Calculated properties

| compound | space group | functional | result |
|---|---|---|---|
| Ta5Nb4Pd | #123 | r²SCAN | DOS at EF with SOC 1.04 per eV per atom |
| YSc2CBi | #123 | r²SCAN | DOS at EF with SOC 0.66 per eV per atom |
| Pd2Pt3In2 | #12 | r²SCAN | DOS at EF with SOC 0.52 per eV per atom |
| Ce3Pa2PuN6 | #12 | r²SCAN | DOS at EF with SOC 0.64 per eV per atom |
| Fe2Ni6Pt | #12 | r²SCAN | DOS at EF with SOC 0.84 per eV per atom; cohesive energy Ec including the spin-orbit interaction 4.75 eV per atom |
| CsCl-type ErSb | - | r2SCAN+rVV10 | DOS at EF with SOC 0.39 per eV per atom |
| HfNbAg2Ge4 | #99 | r²SCAN | DOS at EF with SOC 0.24 per eV per atom |
| Sr2Cu3Au | Fmmm | r²SCAN | DOS at EF with SOC 0.34 per eV per atom |
| Sc5Ga2Te | I4/mcm | r²SCAN | DOS at EF with SOC 0.72 per eV per atom |
| Hf3Mn8Al | #8 | r²SCAN | DOS at EF with SOC 0.69 per eV per atom; cohesive energy Ec including the spin-orbit interaction 4.10 eV per atom |
| Ni3Ir2Zn2 | #12 | r²SCAN | DOS at EF with SOC 0.85 per eV per atom; cohesive energy Ec including the spin-orbit interaction 4.29 eV per atom |
| MoPd6Au | P4/mmm | r²SCAN | DOS at EF with SOC 0.49 per eV per atom |